Simulation summary

At the PBE0-D3(BJ)/SMD//B3LYP-D4 level, the aqueous-phase reaction of OH⁻ and N(CH3)4⁺ with the silicon cluster model Si(SiH3)F2-SiH3 that breaks the Si–Si bond (3 additional explicit water molecules, 1 M preassociated etchant, associative pathway) (remark: this method missed its lab check; the change with temperature is unreliable) shows a log10 of the Eyring rate constant per bond (s⁻¹) at 80 °C and 1 M preassociated etchant of 6.8.